compound	system	method	remark	stable charge with the Fermi level at the VBM of ZnO [e]	stable charge with the Fermi level at the CBM of ZnO [e]
O vacancy with 2 N in place of 2 O beside it near the interface of amorphous Al2O3 on ZnO(11-20)	d_int = 0.5 Å (in a-Al2O3, from interface #1)	TASK	one site in one model; shallow levels aren't counted	1	0.00